Simulation summary

HZO (space group Pc, monoclinic), lanthanum–tungsten defect pair (La_Hf–W_Hf), polar orthorhombic phase, Hf and Zr in alternate (001) planes, charge -1, spin 1, about C1 symmetry, nucleus: Zr with 7 O at 2.03 to 2.26 Å, 3.45 Å from the atom with the most spin by PBEsol on HSE06 geometries (remark: not checked against measurements) → quadrupole interaction constant eQV_zz/h for zirconium-91 21.1 MHz
amorphous Ga-Zn oxide (Ga:Zn = 2:1), Ga atom (neighbours O at 1.83, 1.85 and 1.86 Å; H at 1.59 Å; nearest metal Ga at 2.87 Å; 1.59 Å from the defect) at an O vacancy holding two H (charge +2; as one H on metal and a hydroxyl; the missing O was bonded to 2 Ga and 1 Zn; nearest metals Ga at 1.7 Å, Zn at 2.0 Å, Ga at 2.5 Å, Zn at 2.9 Å and Ga at 3.1 Å) by r2SCAN (remark: not checked against measurements; a learned potential made the glass; includes a lasting rearrangement of the glass; without the cell's charged background, about 0.2 eV higher per unit of positive charge; with the core hole its sign may differ) → Ga 1s binding energy shift in the initial-state approximation, relative to the Ga mean in the pristine film 0.10 eV, initial-state contribution to the Ga 1s binding energy shift, referenced to the same atom with no defect present 0.29 eV
GaN(0001) with 75% OH and 25% H2O on the top-layer Ga sites, surface O atom (bonded to Ga, and to Si of the adsorbate; level with the adsorbate-free surface's top heavy atom) beside the adsorbed product of the step O-H* + SiH3(NiPr2) → O-SiH3* + HNiPr2, coverage 0.95 × 10¹⁴ cm⁻² by r²SCAN+rVV10 (remark: the slab has an unscreened polarization field; the surface is metastable, as it has a lower form; the product may have lower forms) → O–Ga bond length 1.81 Å, oxygen–silicon bond distance to the adsorbate 1.61 Å
a shorted capacitor of polar (Pca21) ZrO2 (001) between Mo(110) electrodes, 10 cation planes thick, bcc Mo strained to fit the film, abrupt single-domain model, polarization counted from cubic fluorite, planes counted from the interface that the polarization points away from by r²SCAN+rVV10 (remark: not checked against measurements) → cation–anion polar displacement along the film normal in cation plane 2 0.27 Å, cation–anion polar displacement along the film normal in cation plane 3 0.28 Å, cation–anion polar displacement along the film normal in cation plane 4 0.29 Å, cation–anion polar displacement along the film normal in cation plane 5 0.29 Å, cation–anion polar displacement along the film normal in cation plane 6 0.29 Å, cation–anion polar displacement along the film normal in cation plane 7 0.29 Å
niobium monocarbide (space group Fm-3m, cubic), interstitial silver (Ag_i) by RPBE on r²SCAN geometries (remark: not checked against measurements; the ideal crystal is unstable in this method; it pushes an atom of C off its site) → solution energy of Ag relative to bulk Ag 8.62 eV
zirconium (space group P63/mmc, hexagonal), Ca impurity by r2SCAN (remark: this method missed its lab check on differences between solutes) → activation energy for vacancy-mediated diffusion at equilibrium, referenced to the most stable site 2.85 eV
monoclinic zirconium dioxide, zirconium-site tin (Sn_Zr), spin-polarized, total moment 1 μB at charge state +1 and 0 μB at charge state 0 by DD-r²SCAN (remark: such values missed their lab check) → effective harmonic phonon energy of the q = +1 potential energy curve in the +1/0 configuration coordinate diagram 32 meV, Franck–Condon relaxation energy in charge state 0 after a vertical transition from charge state +1 1.31 eV, Huang–Rhys factor in charge state 0, starting from the geometry of charge state +1 33, effective harmonic phonon energy of the q = 0 potential energy curve in the +1/0 configuration coordinate diagram 35 meV, FWHM at 0 K of the luminescence from electron capture by a centre of charge +1 0.57 eV
amorphous indium gallium zinc oxide with an atomic ratio of In:Ga:Zn = 1:2:1, O atom (neighbours Ga at 1.84 Å (which has 4 O), In at 2.02 Å (4 O), In at 2.32 Å (6 O)), non-defective cell, melt-quench realization 6, spectrum broadened by 1 eV, photon energies calibrated using the experimental ZnO peak by r²SCAN with half a core hole (remark: such values missed their lab check; a learned potential made the glass) → photon energy at which the O K-edge absorption cross section first reaches 0.25 Mb 531.57 eV, center of gravity of the O K-edge absorption from 528 to 548 eV 538.70 eV, O K-edge XANES peak energy (peak 1 of 5) 533.2 eV, energy position of oxygen K-edge XANES peak 2 of 5 535.2 eV, E_peak (O K-edge absorption, peak 3 of 5) 537.5 eV, X-ray absorption peak energy Ep (O K edge, 4th of 5 peaks) 541.0 eV
monoclinic hafnia, silicon–tantalum defect pair (Si_Hf–Ta_Hf), charge 0, spin 1/2, about C1 symmetry, nucleus: Ta with 7 O at 1.97 to 2.24 Å, part of the defect, 4.0 Å from the atom with the most spin by DD-PBE0 on HSE06 geometries (remark: transition-metal guests' couplings missed their lab check; the isotropic part lacks core polarization) → A_dip(¹⁸¹Ta) (A∥ = A_iso + 2A_dip) 1.27 MHz
a single Ag adatom on monolayer MoS2 under 1.5% of biaxial tension by PBEsol (remark: the same calculation in r2SCAN+rVV10 missed its lab check on metal adatoms) → adatom binding energy relative to the free atom (negative = bound) -0.844 eV
Si dangling bond (backed by two O and one Si) with added CH3 near the interface of SiO2 on Si(110), depth in a-SiO2 = 1.4 Å, relative to interface 1 by HSE06 (remark: one site in one model; the site was built around H, so may be tight; a lower structure may be missing; not checked against measurements) → binding energy of CH3 at the defect relative to a free CH3 radical (positive if bound), same charge 0 before and after 3.18 eV, binding energy of CH3 (positive for bound) referenced to the free CH3 radical, EF at the valence-band maximum of Si 2.57 eV, binding energy (positive if bound) relative to a free CH3 radical, Fermi level at mid-gap of Si 3.13 eV, Eb (>0 bound, free CH3 radical reference) with EF at the CBM of Si 3.18 eV
substitutional Pt on the Ti site in amorphous Ru50Ti50, arithmetic mean over sites by RPBE on r²SCAN geometries (remark: the same calculation in r2SCAN missed its lab check; a learned potential made the glass; only 1 site gave a value; sites were chosen for an easy hop of the host's atom) → vacancy-mechanism activation energy referenced to Ti self-diffusion, ΔEm − Eb with Eb positive for attraction 0.05 eV